Simulation summary

hexagonal BaZrSe3 [P63/mmc]; HSE06 with spin–orbit coupling; ni(300 K) 2.5e+18 cm^-3; ni(600 K) 1.3e+19 cm^-3; ni(900 K) 3.5e+19 cm^-3
Heusler AlNi₂Sc; DFT-r2SCAN; ω_max 343 cm-1; mean phonon frequency 203 cm-1; Debye temperature from the mean phonon frequency 389 K; max. phononic bandgap width 13 cm-1; ZPE 37.7 meV per atom; specific isochoric heat capacity cv at T = 298 K 0.482 J/(g K)
FrSbBrF3 [P-1]; DFT-r2SCAN; vibrational free energy F_vib at T = 50 K 30 meV per atom; vibrational free energy F_vib at T = 100 K 23 meV per atom; vibrational free energy F_vib at T = 200 K -5 meV per atom; vibrational free energy F_vib at T = 298 K -43 meV per atom; vibrational free energy F_vib at T = 600 K -202 meV per atom; vibrational free energy F_vib at T = 1000 K -471 meV per atom
olivine-type Mg₂S₄Sn; DFT-r2SCAN; shortest Sn–S bond length 2.37 Å; shortest Mg–S bond length 2.55 Å
monoclinic B₄NiO₁₀Y₂ [P2₁/c], evaluated at temperature T = 300 K; r²SCAN+U; wavenumber below which modes carry 50% of the heat in a polycrystal with 100 nm grains 116 cm-1; wavenumber below which modes carry 90% of the heat in a polycrystal with 100 nm grains 361 cm-1
cubic Ba₄CaCu₃O₉ [Pm3̄n], evaluated at temperature T = 300 K; DFT-r2SCAN (remark: metallic, and in good metals electrons carry most of the heat; the lattice part leaves out scattering by electrons, so may be too high); phonon thermal conductivity 1.9 W/m-K; κ_lat without phonon-isotope scattering 1.9 W/m-K; κL at 100 nm grain size 1.7 W/m-K; lattice heat diffusivity 0.82 mm²/s; isochoric volumetric heat capacity 2.32 MJ/(m³ K); Cv-weighted anharmonic phonon linewidth as % of frequency 6.3
antifluorite magnesium germanide, conduction electrons; HSE06 with spin–orbit coupling; Seebeck coefficient S at room temperature and doping concentration 1e+18 cm⁻³ -417 uV/K; Seebeck coefficient S at room temperature and doping concentration 1e+19 cm⁻³ -226 uV/K; Seebeck coefficient S at room temperature and doping concentration 1e+20 cm⁻³ -81 uV/K; Seebeck coefficient S at room temperature and doping concentration 1e+21 cm⁻³ -31 uV/K
orthorhombic PbZrO₃ (lead zirconate) [Imma], conduction electrons; HSE06 with spin–orbit coupling; Seebeck coefficient S at T = 600 K and doping concentration 1e+18 cm⁻³ -456 uV/K; Seebeck coefficient S at T = 600 K and doping concentration 1e+19 cm⁻³ -262 uV/K; Seebeck coefficient S at T = 600 K and doping concentration 1e+20 cm⁻³ -100 uV/K
orthorhombic Ni₃RhSc₄ [Pmmm]; DFT-r2SCAN; free-carrier plasma frequency 5.8 eV; root-mean-square Fermi velocity 0.58 ×10⁶ m/s; D(EF) including both spins 0.60 per eV per atom; electron-phonon coupling parameter λep 0.24; electron-phonon coupling parameter for transport 0.28; median phonon energy weighted by α_tr²F(ω)/ω 14 meV
InCrAsO6 [P42nm]; r²SCAN+U (remark: has imaginary modes; without LO-TO splitting); maximum zone-center phonon frequency (no LO-TO splitting) 823 cm-1
monoclinic NaSH (sodium hydrosulfide) [P2₁/m], conduction electrons; HSE06 with spin–orbit coupling; maximum power factor per unit relaxation time (PF/τ) at room temperature 3.0 ×10¹⁰ W/(m K² s); maximum power factor per unit relaxation time (PF/τ) at 600 K 11 ×10¹⁰ W/(m K² s); maximum power factor per unit relaxation time (PF/τ) at 900 K 22 ×10¹⁰ W/(m K² s)
monoclinic Ag₂S₂Se₂SnSr [C2]; r²SCAN and r²SCAN+rVV10; static εr 14.6
tetragonal AgBSe₂ [I4̄2d]; DFT-r2SCAN; frequency of the highest polar LO mode 596 cm-1
triclinic FSe [P1]; DFT-r2SCAN (remark: signs depend on the cell's orientation); NLO coefficient d14 2.01 pm/V; NLO coefficient d23 -0.60 pm/V; NLO coefficient d32 0.17 pm/V; NLO coefficient d22 -0.04 pm/V
orthorhombic P₂O₅ (phosphorus pentoxide) [Fdd2]; DFT-r2SCAN; pressure coefficient dω/dp of the highest optical phonon 0.2 cm-1/GPa; mode Grüneisen parameter of the highest-frequency phonon 0.01; lowest Grüneisen parameter among modes from 50 cm-1 upward -0.5; elastic bulk modulus 33 GPa [expt.: P2O5 (amorphous): bulk modulus 24.8 GPa (293 K)]
hexagonal Bi₂GaLa [P6/mmm]; r²SCAN+rVV10; ω_max 257 cm-1; mean phonon frequency 94 cm-1; Debye temperature from the mean phonon frequency 180 K; max. phononic bandgap width 40 cm-1; ZPE 17.5 meV per atom; specific isochoric heat capacity cv at T = 298 K 0.156 J/(g K)